First-principles data

Q: What does ωB97X-D3(BJ) give for the gas-phase insertion transition state [Ti(CH₃)Cl₃···SiF₂]‡ leading to Ti(SiF₂CH₃)Cl₃ (along the singlet reaction coordinate)?
A: The interatomic distance R(Ti-C) of the cleaving bond is 2.04 Å, the breaking-bond Ti-C MBO is 1.16, the d(Ti–Si) of the forming bond is 3.35 Å, the MBO of the forming Ti–Si bond is 0.15, the d(Si–C) of the forming bond is 3.27 Å and the MBO of the forming Si–C bond is 0.03.